Computed values

compound; space group; system; method; calculated bandgap energy [eV]
Be1 O2 Zn1; Pmn2_1; ε_biax = -2% in the (001) plane; HSE06@PBE; 4.12